Simulation summary

Calculations on the (100) face of tetragonal ordered SrMg$_{0.5}$Zn$_{0.5}$Bi$_{2}$ (space group I$\bar{4}$m2) (6.8 Å film) with HISS (remark: doubtful: it includes the strain energy of another functional's geometry) yield a specific surface energy of 0.67 J m⁻².